1. HT-PtTiGe in Pnma: PET-OMat-S (machine-learned potential) volume 15.8 Å³ per atom
2. NaHgF3 (sodium mercury fluoride) in R3c: DFT-PBEsol bulk modulus 46 GPa
3. NaCuS (sodium copper sulfide) in P6_3/mmc: r²SCAN+D4 (remark: doubtful: it includes the strain energy of another functional's geometry) formation enthalpy -0.82 eV per atom
4. TiMn2Te6 (titanium manganese telluride) in C2/m: DFT-HSE06 magnetic moment 0.67 Bohr magnetons per atom
5. Ag2InYBa2S2Se4 in C2/m: DFT-HSE06 min. S–1NN distance 2.542 Å, maximum first-shell bond length around sulfur 3.137 Å
6. CsRbK2Cl4 in P2/m: DFT-PBEsol electron effective mass 0.42 m_0
7. C6H6INO in P2_1, at 1 gigapascals: r²SCAN+D3(BJ) hole effective mass mh* harmonically averaged over directions 1.448 m_0
8. AlAuSiSe4 in I-4: SevenNet-0 (machine-learned potential) bulk modulus 34 GPa
9. Co-Pd-Pt compound CoPd3Pt3 in R3m, cell parameters taken from CoPd3Ni3: DFT-PBEsol magnetic moment 0.33 Bohr magnetons per atom
10. Sn2SeO5 in P-421c: MS-B86bl electron effective mass 1.51 m_0
11. Ba-Hg compound Ba5Hg in C2/m: DFT-r2SCAN bulk modulus 11 GPa
12. AgLi2AsTe4 in I-42m: DFT-r2SCAN hole effective mass mh* harmonically averaged over directions 0.391 m_0
13. ordered Ba0.5Sr0.5Pb2O3 in Amm2: DFT-r2SCAN formation enthalpy -1.83 eV per atom
14. InAlPSb in P21/m: DFT-HSE06 volume 22.7 Å³ per atom
15. MoTiY2CSi2 in Cm: DFT (LDA) (remark: doubtful: it includes the strain energy of another functional's geometry) formation enthalpy -0.66 eV per atom
16. CaCo2Pb2 in I4/mmm: DFT-HSE06 volume 21.1 Å³ per atom
17. Rh-Co compound Rh5Co7 in P3m1: DFT-PBEsol cell parameter a 2.595 Å, cell parameter along the c axis 24.66 Å, volumetric mass density 10.70 g/cm^3, avg. NN distance rNN 2.503 Å
18. Ta3RhFe2Al3 in P-62m: MACE-MPA-0 (machine-learned potential) lowest q = 0 optical phonon frequency ν_opt (minus sign if imaginary) 86.77 cm-1
19. Ag3PSe4 in Pmn2_1: DFT-PBEsol volume 23.3 Å³ per atom
20. C2Cl4N3P in Cmcm, (010) biaxial strain, ε = +1.5%: r²SCAN+D4 strain energy per atom 0.465 meV atom⁻¹, half-trace of the in-plane stress tensor (compression negative) 0.228 GPa
21. HgMgCd4Se4Te2 in Pmm2, at 6 gigapascals: DFT-HSE06 theoretical bandgap 1.38 eV
22. CsCo2Se2 (cesium cobalt selenide) in I4/mmm: PET-OMat-S (machine-learned potential) volume 22.5 Å³ per atom
23. Ge7C in P-43m, (111) biaxial strain, ε = -1.6%: GFN1-xTB (tight binding) volume 20.9 Å³ per atom
24. HgPb3SSe3 in Pm: LMBJ hole effective mass mh* harmonically averaged over directions 0.458 m_0
25. GaTlSTe in P3m1, (0001) biaxial strain, ε = +3%: rev-vdW-DF2 volume 30.2 Å³ per atom
26. Ru-Ni-Cu compound Ru2NiCu5 in C2/m, at 5 gigapascals: DFT-r2SCAN cell parameter a 5.413 Å, cell length b 8.483 Å, cell parameter along the c axis 4.853 Å, volumetric mass density 10.14 g/cm^3, avg. NN distance rNN 2.427 Å, min. Ni–1NN distance 2.427 Å
27. Pt2HfSe4Te2 in Cm: rev-vdW-DF2 volume 24.2 Å³ per atom
28. Mg2V2O7 (magnesium vanadium oxide) in P-1, (001) biaxial strain, ε = +3%: PET-OMAD-S (machine-learned potential) strain energy per atom 9.646 meV atom⁻¹, half-trace of the in-plane stress tensor (compression negative) 3.740 GPa
29. LiFeSe2 in I41/amd: WC (remark: doubtful: it includes the strain energy of another functional's geometry) formation enthalpy -0.50 eV per atom
30. CsRbLi2Br4 in Imm2, +2.4% shear strain between [100] and [010]: optPBE-vdW theoretical bandgap 4.29 eV
31. Pd4Zr3Sb2As2 in I-42m: DFT-PBEsol hole effective mass mh* harmonically averaged over directions 0.504 m_0
32. ReTa3S6Se2 in Imm2, (010) biaxial strain, ε = -1.5%: HSE06+D3(BJ) density of states within about 0.4 eV of the Fermi energy 0.274 states/eV per atom